Calculated properties

O-deficient site (V_O) with 2 H added, close to the a-HfO2/a-In3GaZn2O8 interface, z = 0.1 Å into amorphous HfO2, with z = 0 at interface 1 by TASK (remark: one site in one model; the passivant doesn't stay bonded at the defect; a nearby site is lower; a lower state of another sort isn't counted; the same calculation in HSE06 missed its lab check) => (+4/+2) charge transition level above the a-In3GaZn2O8 VBM 1.24 eV